DFT results

At the RPBE//r²SCAN+rVV10 level, the etch step (*O)2SiCl2 + HF(g) → (*O)SiCl2F + *OH (HF breaking the Si-O back bond; once the site has reacted with 1 HCl) on hydroxylated α-cristobalite SiO₂(101) (4.9 OH/nm², single silanols) (1.63 nm² surface cell) (remark: not checked against measurements) shows an energy change on adsorption of the intact reactant (negative if bound) of -0.34 eV, an energy change on forming the product from the separated reactants of 0.28 eV and a reaction energy from separated reactants to product at the most favorable site found of -0.45 eV.
At the r²SCAN+rVV10 level, the reaction AsH3(g) → AsH2* + H* (dissociative adsorption) at two neighbouring atoms of a step's edge (bare Si and bare Si) on otherwise H-terminated Si(001)-(2×1) with nonrebonded SB steps (4.73 nm² surface cell) (remark: not checked against measurements) shows an energy of adsorption before reaction, with negative values for bound states of -0.63 eV and an E(product) − E(separated reactants) of -2.58 eV.